At the SCAN+rVV10 level, scheelite-type ScVO4 (I41/a) (remark: doubtful) shows a hole eff. mass (directional harmonic avg.) of 1.822 m_e.
At the PBEsol level, Be₃Zn₄S₅Se₂ (R3m) (+6.75% [1-100]/[0001] shear strain) shows a hole eff. mass (directional harmonic avg.) of 0.503 m_e, a total energy per atom referenced to zero strain of 8.835 meV atom⁻¹ and a shear stress component of 2.330 GPa.
At the r2SCAN level, RbKNaBi intermetallic (P6₃mc) shows a hole eff. mass (directional harmonic avg.) of 0.641 m_e and a median optical transition energy of 2.620 eV.
At the rev-vdW-DF2 level, Ag₄SeF₂ (I4/mmm) shows a hole eff. mass (directional harmonic avg.) of 0.846 m_e.
According to PBEsol, MgPb₂SSe₂ (Cmc2₁) has a hole eff. mass (directional harmonic avg.) of 0.202 m_e.
At the PBEsol+D3(BJ) level, C2H10BN (P21/c) (remark: doubtful) shows a hole eff. mass (directional harmonic avg.) of 2.769 m_e.
At the TASK level, the sodium lithium zinc oxide NaLiZnO₂ (P3m1) (ε_[0001] = -3.6%, uniaxial) shows a hole eff. mass (directional harmonic avg.) of 1.949 m_e.
According to TASK, the barium palladium sulfide BaPdS₂ (Cmcm) (-3% (001) biaxial strain) (remark: doubtful) has a hole eff. mass (directional harmonic avg.) of 1.458 m_e.
According to r2SCAN, Cd4Te3Se (P-43m) (+1.6% biaxial strain in the (001) plane) has a hole eff. mass (directional harmonic avg.) of 0.205 m_e, a total energy per atom referenced to zero strain of 1.873 meV atom⁻¹ and an average of the two in-plane principal stresses (tension taken as positive) of 0.615 GPa.
At the PBEsol+D3(BJ) level, C₆H₂B₂Cl₂O₄ (P-1) (at 4 gigapascals) (remark: doubtful) shows a hole eff. mass (directional harmonic avg.) of 1.248 m_e.
According to r2SCAN+D3(BJ), C₂H₆Cd (P2₁/c) (at 1 gigapascals) (remark: doubtful) has a hole eff. mass (directional harmonic avg.) of 2.337 m_e.
At the PBEsol level, GaAsO₄ (P2₁/c) shows a hole eff. mass (directional harmonic avg.) of 1.379 m_e, a Hill-averaged shear modulus GH of 116.3 GPa, a Hill Young's modulus EH of 293.5 GPa, a Poisson's ratio (Voigt–Reuss–Hill average) of 0.262 and a vL (polycrystal) of 7.760 km/s.
At the LDA level, β-Al2TiO5 (Cmcm) shows a hole eff. mass (directional harmonic avg.) of 1.024 m_e.
According to rev-vdW-DF2, KHCl₂ (R-3m) (remark: doubtful) has a hole eff. mass (directional harmonic avg.) of 1.899 m_e.
According to TASK, the magnesium molybdenum nitride MgMoN₂ (P6₃/mmc) has a hole eff. mass (directional harmonic avg.) of 0.391 m_e.
At the PBEsol level, LaLiF4 (P4/mmm) (remark: doubtful) shows a hole eff. mass (directional harmonic avg.) of 2.683 m_e.